Calculated properties

The etch step (*Ge)(*GeF)(*Si)SiF + HF(g) → (*Ge)(*Si)SiF2 + *GeHF (HF breaking the Si-Ge dimer bond) on Si0.5Ge0.5(100)-(2×1) with its dimer atoms each bearing one F (Si site, starting bonds (Å): F 1.59, Si 2.36, Ge 2.39, Ge 2.47, cell 1.22 nm²) was studied in r2SCAN+rVV10 (remark: one random arrangement of the alloy), where its ΔE_ZPE for the barrier measured from the adsorbed state equals -0.07 eV, its change in zero-point energy from the separated reactants to the transition state equals 0.00 eV, its ZPE correction to the adsorption energy before reaction equals 0.08 eV and its ZPE correction to the reaction energy (separated reactants → product) equals 0.03 eV.
Within r2SCAN+rVV10, the etch step (*Si)SiHCl2 + HF(g) + H2O(g) → *SiH + H2O(g) + SiHCl2F(g) (HF breaking the last Si-Si back bond, with H2O as the proton's relay) on Si(111), with one H on each top Si atom (1.15 nm² cell) is found to have a zero-point vibrational energy (ZPVE) correction to the barrier height from the adsorbed state of -0.08 eV, a vibrational zero-point correction to the saddle-point energy relative to the infinitely separated reactants of 0.07 eV, a zero-point vibrational energy (ZPVE) correction to the coadsorption energy of the two unreacted molecules of 0.15 eV and a ZPE correction to the reaction energy (separated reactants → separated products) of 0.02 eV.
Within r2SCAN+rVV10, the etch step (*O)2TiF2 + HF(g) → (*O)TiF3 + *OH (HF breaking the Ti-O back bond; once the site has reacted with 1 HF; Ti in place of the reacting Si atom; the site also has a dative bond to *OH) on α-cristobalite SiO2(101) surface with 4.9 single silanols/nm² (A_cell = 1.63 nm²) is found to have a zero-point vibrational energy (ZPVE) correction to the barrier height from the adsorbed state of -0.08 eV, a vibrational zero-point correction to the saddle-point energy relative to the infinitely separated reactants of 0.00 eV, a zero-point energy correction to the adsorption energy prior to reaction of 0.09 eV and a zero-point energy correction to the reaction energy relative to the separated reactants of 0.10 eV.
The etch step *RuO2Cl + *Cl → RuO2Cl2(g) (the Ru is an adatom, and takes Cl from the terrace) on Ru(0001) with 4.0 Cl per nm² on its terrace (1.01 nm² cell) was studied in r2SCAN+rVV10, where its ΔZPE of the barrier equals -0.02 eV and its ZPE correction to the reaction energy toward the non-interacting products equals -0.02 eV.